When Ti(CH3)2 on Al-terminated Al3Ti(110) is calculated with optB88-vdW//rev-vdW-DF2 (remark: the same calculation in rev-vdW-DF2 missed its lab check), the formation energy relative to Ti(s), CH4(g) and H2(g) is 0.53 eV. We ran GGA-PBEsol on the band of the antisymmetric Si-Cl stretch of Cl bonded to Si (one mode per cell) at the reacting site after the step SiCl2(g) → SiCl2* (at the two atoms of one dimer (bare Si and bare Si)) on clean Si(001)-2×1 (2.4 nm² cell) (remark: the product may have lower forms) and found that its harmonic vibrational wavenumber ν̃ is 559 1/cm. When the etch reaction LaF3(s) + 2 Hhfac(g) → LaF(hfac)2(g) + 2 HF(g) of bulk LaF3 (P-3c1) is calculated with ωB97M-V//r²SCAN+rVV10 (remark: only r2SCAN+rVV10 has a lab check's verdict), the ΔE_overall per atom removed is 3.65 eV. When a neutral Pd atom interacting with a neutral Cd atom in vacuum (lowest electronic state found, relative to the separated-atom limit) is calculated with scalar-relativistic LDA (remark: not checked against measurements), the V(r = 1.4 Å) is 41.80 eV, the V(r = 1.5 Å) is 26.28 eV, the V(r = 1.6 Å) is 16.04 eV, the V(r = 1.8 Å) is 5.017 eV, the V(r = 2 Å) is 0.510 eV and the V(r = 2.2 Å) is -1.141 eV. We ran HSE06 hybrid DFT on the vacancy–silicon complex (VC–SiC) in cubic diamond (C) (minimum-energy configuration at every charge state) and found that its (-1/-2) charge transition level above the VBM at -1.5% hydrostatic volume change is 2.299 eV, its (-1/-2) charge transition level above the VBM at +1.5% hydrostatic volume change is 2.290 eV, its ε(-1/-2) − E_VBM at -2% (001) biaxial strain, lowest-energy orientation is 2.269 eV, its ε(-1/-2) − E_VBM at +2% (001) biaxial strain, lowest-energy orientation is 2.112 eV, its thermodynamic transition level (-1/-2) relative to the valence band maximum, uniaxial stress along [110] giving -1% strain, energetically preferred orientation is 2.235 eV and its thermodynamic transition level (-1/-2) relative to the valence band maximum, uniaxial stress along [110] giving +1% strain, energetically preferred orientation is 2.247 eV. We ran PBEsol ΔSCF on r²SCAN+rVV10 geometries on pristine RuO2(110) and found that its bulk O 1s core-level BE (interior component, zero at the Fermi level, one-line calibration to experiment) is 529.84 eV. When the aqueous species Ga(C4H4O4)(H2O)5⁺ (octahedral, singlet, ligand bound by 1 carboxyl O; ligand, in any protonation state: succinate) is calculated with ωB97M-V/SMD//B3LYP-D4 with no outer waters, the net atomic charge of gallium from intrinsic atomic orbitals is 1.37 e, the intrinsic atomic orbital charge on the succinate ligand is -1.31 e, the average IAO charge per water ligand is 0.19 e and the intrinsic atomic orbital (IAO) charge of the most positive hydrogen is 0.453 e. We ran GGA-PBEsol on Mn at the Σ3 (112) coherent twin (symmetric tilt about [1-10]) in bcc Mo (on Mo sites, solute coverage 2.74 atoms/nm²) (remark: the functionals differ on the solute's moment) and found that its magnetic moment of the Mn impurity is 2.40 μB.